GGA-PBEsol predicts that rhombohedral BFO (space group #161) ((0001) biaxial strain, ε = +1.5%) (remark: doubtful) has a mean electron mass of 4.18 m_e.
LDA predicts that GaAlSb2 (space group #156) has a mean electron mass of 0.11 m_e.
r²SCAN predicts that SiGe (space group #156) ((10-10) biaxial strain, ε = +1%) has a mean electron mass of 0.29 m_e.
r²SCAN gives In3GaAl2N6 (space group #8) a mean electron mass of 0.16 m_e.
GFN1-xTB (tight binding) gives GeSnSi4N8 (space group #1) (+2.4% axial strain in the [100] direction) a mean electron mass of 0.73 m_e.
PW91 gives Y2SrTiO6 (space group #155) a mean electron mass of 1.09 m_e.
GGA-PBE gives TiGeO4 (space group P21/c) a mean electron mass of 1.27 m_e.
r²SCAN gives disilicon dinitride oxide (space group #44) a mean electron mass of 0.48 m_e.
GFN1-xTB (tight binding) gives h-boron nitride (under +1.8% shear between [1-100] and [11-20]) a mean electron mass of 0.71 m_e.
LDA gives Li6MgCl8 (space group #225) a mean electron mass of 0.41 m_e.
GGA-PBE gives Mg4SnSiO8 (space group P2/m) (at 3 GPa) a mean electron mass of 0.36 m_e.
LDA predicts that anatase hafnium dioxide (space group #141) (at p = 9 GPa) has a mean electron mass of 0.55 m_e.
PBEsol+D3 predicts that ZnSnCl6 (space group #148) has a mean electron mass of 0.47 m_e.
RPBE gives Ag3HBr2 (space group P-3m1) a mean electron mass of 0.33 m_e.
GGA-PBE gives PbCd4Se5 (space group #44) ((010) biaxial strain, ε = +1.5%) (remark: doubtful) a mean electron mass of 0.79 m_e.
GGA-PBEsol gives Ge3Si3N8 (space group #5) (-3% axial strain in the [001] direction) a mean electron mass of 0.40 m_e.
GGA-PBE predicts that cubic aluminium phosphide has a mean electron mass of 0.33 m_e.
rev-vdW-DF2 gives GeSn3Zn2O6 (space group #99) (remark: doubtful) a mean electron mass of 0.99 m_e.
mBJ predicts that Cu2InGaO4 (space group #12) (at p = 2.5 GPa) has a mean electron mass of 0.56 m_e.
LAK gives Y2Sc2InN5 (space group #160) ((11-20) biaxial strain, ε = -4.5%) (remark: doubtful) a mean electron mass of 0.39 m_e.
PBE+U gives KLaHf2O6 (space group #38) a mean electron mass of 0.63 m_e.
GGA-PBE predicts that Ga4AlN5 (space group #119) ((100) biaxial strain, ε = +0.75%) has a mean electron mass of 0.17 m_e.
GGA-PBEsol predicts that CsNaF2 (space group R-3m) (+1.5% biaxial strain in the (0001) plane) has a mean electron mass of 0.44 m_e.
vdW-DF-cx gives GaAlB2N4 (space group #38) (+2% [100] uniaxial strain, lateral dimensions fixed) a mean electron mass of 0.47 m_e.
mBJ predicts that PbAl2TiO6 (space group #123) (at p = 2.5 GPa) (remark: doubtful) has a mean electron mass of 1.10 m_e.
GGA-PBE gives PbGeSi4N8 (space group Pm) a mean electron mass of 0.51 m_e.
GGA-PBE predicts that CdZnW2O8 (space group #3) ((100) biaxial strain, ε = +3%) (remark: doubtful) has a mean electron mass of 2.19 m_e.
WC gives ScInN2 (space group #123) a mean electron mass of 0.12 m_e.
GGA-PBEsol gives In4SeS3 (space group #6) a mean electron mass of 0.23 m_e.
TASK predicts that CsYHgSe3 (space group Cmcm) has a mean electron mass of 0.40 m_e.
GGA-PBEsol predicts that Ga3Sc2AlPN5 (space group P3) has a mean electron mass of 0.44 m_e.
LDA gives Cs2AgSbCl6 double perovskite (space group Fm-3m) (+2% biaxial strain in the (110) plane) a mean electron mass of 0.34 m_e.